Simulation summary

CoSi2(111) without adsorbates, its outer trilayer consisting of one Co plane between two Si planes, surface Si atom (bonded to 3 Co and 3 Si, and to B of the adsorbate; level with the adsorbate-free surface's top heavy atom) beside intact adsorbed BH3, coverage 0.91 per nm² by r²SCAN+rVV10 => shortest bond length Si-Co 2.27 Å, longest bond length Si-Co 2.34 Å, shortest bond length Si-Si 2.58 Å, longest bond length Si-Si 2.61 Å, bond length Si-B (to the adsorbate) 2.04 Å